compound, space group, functional, mass density [g cm⁻³], formation energy with respect to competing phases [meV per atom], atomization energy per atom [eV atom⁻¹], DOS at EF [per eV per atom]
Mn5S8, "C2/m, #12", r²SCAN+rVV10, 3.74, 16, 4.10, 0.28